Simulation summary

compound & space group & system & theory & remark & result \\
\hline
Ga-doped Ge (10^16.7 cm⁻³) grown at 900 °C & - & - & VASP (PBEsol with hybrid band edges) & in holes, at the solubility limit & log₁₀ of the upper limit on doping in cm⁻³ 20.67 \\
rhombohedral TiScN$_2$ & R$\bar{3}$m & (10$\bar{1}$4) surface plane & RPBE & - & RPBE-calculated hydrogen adsorption energy ΔE_H* 0.57 eV \\
Mg(IO3)2 & P21 & - & r²SCAN & - & volume per atom 15 Å³ per atom \\
UAu2In & Fm-3m & - & r²SCAN & - & mass density 14.13 g/cc; energy relative to the most stable decomposition products -49 meV/atom; E$_{coh}$ 4.15 eV per atom; density of states at the Fermi level 0.58 per eV per atom \\